compound & system & theory & remark & electric quadrupole coupling constant C_Q of the O-17 nucleus [MHz] & η$_{Q}$ \\
\hline
amorphous InGaZnO4 (cooled at 3 K/ps) & O atom (bonded to 2 In and 1 Ga at 1.83 to 2.15 Å), defect-free, quenched sample 7 & DFT-r2SCAN & such values missed their lab check; a learned potential made the glass & 4.60 & 0.25 \\